When *Si2H6 + *F → *SiH3SiH2 + *HF on tetragonal MoSi2(112), Si-terminated, with 14.5 F/nm² preadsorbed (1.24 nm² cell) is calculated with harmonic transition-state theory on rev-vdW-DF2 (remark: this method missed its lab check on clean surfaces' barriers; the surface itself rearranges; an adsorbed state may be short-lived; the layer rearranges into a higher form than its reference, and a lower one may exist; the layer has a lower arrangement that the search missed; the barrier may be too high, as the path starts above the reactants' lowest state; may include a further rebuilding of the surface), the log10 of the backward rate constant in s⁻¹ (300 °C, per site at unit coverages) is 0.5.

We ran rev-vdW-DF2 on the reaction Hf(NH2)CpCl* → HfCpCl* + NH2* on Hf/N-terminated HfN(100) and found that its Hf-N distance in the transition state (breaking bond) is 3.14 Å, its magnitude of the transition state's imaginary frequency (rigid slab) is 222 cm-1, its net Bader charge on the adsorbate in the transition state is -0.72 e and its zero-point correction to the forward barrier is -0.03 eV.

We ran ωB97M-V//ωB97X-D3(BJ) on gaseous YCp2H (name: bis(cyclopentadienyl)hydridoyttrium) and found that its Y 4d share of the extra electron's orbital in the relaxed anion is 40 %, its Y 5s share of the extra electron's orbital in the relaxed anion is 25 %, its C 2p share of the extra electron's orbital in the relaxed anion is 10 %, its share of the extra electron's orbital in the relaxed anion that lies outside the free atoms' occupied shells is 24 % and its root-mean-square radius of the extra electron's orbital in the relaxed anion is 2.9 Å.

When Si on Al's site next to a vacancy of N in wurtzite AlN (P63mc) (net spin 0 μB at charge -2 and 1 μB at charge -3) is calculated with HISS (remark: one charge is never the lowest (negative U); such values missed their lab check), the vertical photoionization energy (electron release from charge -3) is 2.23 eV and the vertical emission energy if radiative (hole capture at charge -3) is 4.39 eV.

When an H atom (neighbours Ga at 1.58 Å (which has 3 O), In at 2.16 Å (4 O); nearest O at 2.46 and 2.58 Å) at an O vacancy with one H 3.0 Å away (charge 0; as H on metal; the missing O was bonded to 3 Ga; the metals nearest to the vacant site are Ga at 1.6 Å, Ga at 1.8 Å, Ga at 2.2 Å, Ga at 3.5 Å and Ga at 3.5 Å) in a-InGaO (In:Ga = 1:5) is calculated with HSE06 on r²SCAN geometries (remark: not checked against measurements; a learned potential made the glass; this form is never the stable one in HSE06), the isotropic ¹H hyperfine coupling is 5.5 MHz, the principal ¹H hyperfine value (smallest in size) is 3.2 MHz, the principal ¹H hyperfine value (middle in size) is 3.5 MHz and the principal ¹H hyperfine value (largest in size) is 9.8 MHz.

When the fluorine-niobium pair (F_i–Nb_Hf) in monoclinic HfO2 (P2_1/c) (charge +1, spin 1/2, about C1 symmetry, nucleus: F with 2 O at 2.09 to 2.34 Å and 3 Hf at 2.23 to 2.42 Å, part of the defect, 2.09 Å from the atom with the most spin) is calculated with PBEsol on HSE06 geometries, the net spin on the atom (in its Voronoi cell) is 0.106 electrons.

When an O atom (bonded to 1 In, 1 Ga and 2 Zn at 1.86 to 2.27 Å) in amorphous 1:3:6 indium-gallium-zinc oxide (defect-free, quenched sample 6) is calculated with DFT-r2SCAN (remark: such values missed their lab check; a learned potential made the glass), the quadrupole coupling C_Q of ¹⁷O is 1.66 MHz and the field-gradient asymmetry η is 0.54.

When the homogeneous gas-phase protolytic reaction between Mo(OH)3Cl and H2O producing Mo(OH)4 and HCl is calculated with ωB97X-D3(BJ), the Mo-O distance (new bond in the first product) is 1.89 Å, the Mo-O Mayer bond order (new bond in the first product) is 0.96, the Hirshfeld charge on the Mo in the first product is 0.87 e, the H-Cl distance (new bond in the second product) is 1.28 Å and the H-Cl Mayer bond order (new bond in the second product) is 0.99.

We ran r²SCAN+rVV10 on the band of the O-H stretch of weakly hydrogen-bonded OH bonded to Si (the lower in wavenumber of 2 such; one mode per cell) at the reacting site before the step In-O-H* + HfCl4 → In-O-HfCl3* + HCl (earlier: InMe3 binds at O-H and loses Me as CH4, then H2O replaces the grafted group's Me with OH, releasing CH4 (twice)) on alpha-cristobalite SiO2 (101) surface carrying 4.9 × 10¹⁴ single silanols/cm² (1.6 nm² cell) (remark: not checked against measurements) and found that its infrared intensity (per cell, field normal to the surface) is 16 km/mol.

We ran DFT-HSE06 on an interstitial N2 molecule in amorphous In2O3 (mean over sites beside voids) (remark: a learned potential made the glass; not checked against measurements; a lower hop is often missed; one hop doesn't show how mobile it is; the sites that gave a value needn't be typical) and found that its lowest single-hop barrier (charge 0, N2 moves to another place) is 1.48 eV.

When NH2N* on Pt(111) is calculated with optB88-vdW//rev-vdW-DF2 (remark: the same calculation in rev-vdW-DF2 missed its lab check), the formation energy (against NH3(g) and H2(g)) is 1.39 eV.

When an N atom (in C6H18N3Ti; bonded to 2 C and Ti, and to Ir of the surface; one of 2 alike) of the adsorbed product of the step Ti(NMe2)4 → Ti(NMe2)3* + NMe2* on bare Ir(111) surface (coverage 0.98 per nm²) is calculated with RPBE ΔSCF on r²SCAN+rVV10 geometries (remark: its lab check passed, but had no case like this; the product may have lower forms), the core-level N 1s binding energy (from the Fermi level, calibrated to one measured line) is 398.61 eV.

When an O atom (bonded to 2 In and 1 Zn; 3.62 Å from the defect) at interstitial H (charge -1; as H on metal; nearest metals In at 1.8 Å, In at 2.2 Å, Ga at 3.0 Å, Zn at 3.6 Å and In at 3.7 Å) in amorphous In-Ga-Zn oxide (In:Ga:Zn = 3:2:1) is calculated with DFT-r2SCAN (remark: not checked against measurements; a learned potential made the glass; usually not the lowest form at this charge; includes a lasting rearrangement of the glass; without the cell's charged background, about 0.2 eV higher per unit of positive charge; with the core hole its sign may differ), the initial-state O 1s binding-energy shift (relative to its element's mean in the defect-free film) is -0.20 eV and the initial-state O 1s binding-energy shift (relative to the same atom without the defect) is 0.02 eV.

When the cleavage of the Ge–Ge bond in Ge(GeH3)(OH)2-GeH3 (Ge cluster model) by HF in aqueous solution (4 further explicit waters, etchant at 1 mol/L, associative path) is calculated with B3LYP-D4/C-PCM (remark: this method missed its lab check; ωB97M-V's barriers for Ge and SiGe are far above those from measured etch rates), the Gibbs energy rise at 25 °C (between the two points that set ωB97M-V's barrier) is 140.3 kJ/mol.

When an O atom (bonded to 1 In and 2 Ga at 1.89 to 2.04 Å) in amorphous 1:4:1 indium-gallium-zinc oxide (defect-free, quenched sample 3) is calculated with HSE06 on r²SCAN geometries (remark: such values missed their lab check; a learned potential made the glass), the quadrupole coupling C_Q of ¹⁷O is 6.40 MHz.

When the hydrogen-silicon pair (H_i–Si_Ga) in zincblende GaAs (F-43m) (in its lowest form at each charge) is calculated with DD-r²SCAN, the relaxation volume (charge 0) is -0.7 Å³, the slope of the formation energy with tensile biaxial strain in the (001) plane (charge 0) is 4 meV/%, the slope of the formation energy with tensile strain under uniaxial stress along [110] (charge 0, minimum over orientations) is -2 meV/% and the slope of the formation energy with tensile strain under uniaxial stress along [110] (charge 0, maximum over orientations) is 6 meV/%.

When substitutional nitrogen on the sulfur site (N_S) in zincblende ZnS (net spin 0 μB at charge +1 and 1 μB at charge 0) is calculated with DFT-r2SCAN (remark: it has rearranged away from the named sites; one charge would lose its carrier to a band; such values missed their lab check), the relaxation energy (charge 0, from the geometry of charge +1) is 3.24 eV.

We ran r²SCAN ΔSCF on a Ta atom (bonded to 6 N at 2.13 to 2.30 Å; 4.4 Å into the electrode from the electrode's outer plane) in a stack of a-Al2O3 between two TaN(001) contacts (remark: atoms' shifts narrowly missed their lab check; one small model of the interface; the stack has a lower, rebuilt form) and found that its difference of the Ta 4f binding energy from that of gaseous TaF5 (the solid's counted from the Fermi level, and the gas's from the vacuum level) is -11.81 eV and its core-level Ta 4f binding-energy shift (relative to the mean line inside the electrode) is -0.04 eV.

We ran HSE06 ΔSCF on an O atom (bonded to 1 Si at 1.63 Å and 2 Zr at 2.12 to 2.19 Å; 5.0 Å from the defect's centre; 0.1 Å into the amorphous ZrO2 from the interface) at an O vacancy (charge 0; 2.8 Å into the amorphous ZrO2 from the interface) in a stack of ZrO2 on SiO2 (both amorphous) (remark: atoms' shifts narrowly missed their lab check; one small model of the interface; includes a wider rearrangement of the stack; atoms move off their sites) and found that its core-level O 1s binding-energy shift (relative to the same atom without the defect) is 0.59 eV.

When the yttrium-niobium pair (Y_Zr–Nb_Zr) in baddeleyite (ZrO2) (charge +1, spin 1/2, about C1 symmetry, nucleus: O with 1 Nb at 1.89 Å, 1 Zr at 2.23 Å and 1 Y at 2.24 Å, 2.86 Å from the atom with the most spin) is calculated with DD-PBE0 on HSE06 geometries, the isotropic ¹⁷O hyperfine coupling a is -4.59 MHz, the axial ¹⁷O hyperfine coupling b (A∥ = a + 2b) is -4.59 MHz, the quadrupole coupling eQVzz/h of ¹⁷O is -0.72 MHz and the net spin on the atom (in its Voronoi cell) is 0.025 electrons.

We ran PBEsol ΔSCF on r²SCAN geometries on the zirconium-beryllium pair (Zr_Ga–Be_Ga) in beta-Ga2O3 (charge 0, on the Ga site with 4 O at 1.84 to 1.87 Å and the Ga site with 6 O at 1.94 to 2.08 Å, atom: Zr with 6 O at 1.97 to 2.30 Å, part of the defect) (remark: such values missed their lab check, which had only other elements) and found that its core-level Zr 3d binding-energy shift (relative to Zr on Ga's site at charge +1) is -0.50 eV.

We ran optB88-vdW//rev-vdW-DF2 on the surface step SiH2Cl2* → SiHCl2* + H* on the Ni termination of δ-Ni2Si(100) (cell axes b < a < c) covered beforehand with 2.9 CH2CHCH2 per nm² (1.05 nm² cell) (remark: the same calculation in rev-vdW-DF2 missed its lab check on clean surfaces' barriers; the layer rearranges into a higher form than its reference, and a lower one may exist; the top lies below the separated reactants or products) and found that its activation barrier from the adsorbed reactant is -0.03 eV, its reverse activation barrier from the separately adsorbed products is 0.12 eV, its energy of the transition state relative to the gas-phase reactant is -1.23 eV and its energy of the transition state less that on the clean surface, both relative to the gas is 0.41 eV.

When the magnesium-boron pair (Mg_Si–B_C) in 4H-SiC (4H polytype, charge -2, spin 1/2, on the quasi-cubic site of C and the quasi-cubic site of Si, about C3v symmetry, nucleus: Mg with 3 C at 2.07 Å and 1 B at 2.21 Å, part of the defect, 2.21 Å from the atom with the most spin) is calculated with PBEsol on HSE06 geometries, the quadrupole coupling eQVzz/h of ²⁵Mg is 14.8 MHz and the net spin on the atom (in its Voronoi cell) is 0.100 electrons.

We ran RPBE//rev-vdW-DF2 on the HCOOH adsorbate on Ru(0001) precovered with acetylacetonate (acac) at an areal density of 2.5 nm⁻² (1.59 nm² cell, acac: acetylacetonate) (remark: the same calculation in rev-vdW-DF2 missed its lab check on clean surfaces; the clean surface's cell may differ in width) and found that its change in adsorption energy from the clean surface (positive if weaker) is 0.65 eV.